Simulation summary

With HSE06 with spin-orbit coupling where it matters, at 300 K, we obtain for Al2ZnAs2Te in Cmc21 (carriers: holes) a valence-band DOS effective mass m_d* from HSE06 of 0.46 m_e.

Calculations on SnAg4Ge3P4H12I8Br4 in P1 with HSE06 with spin-orbit coupling where it matters, at 300 K yield a valence-band DOS effective mass m_d* from HSE06 of 0.92 m_e.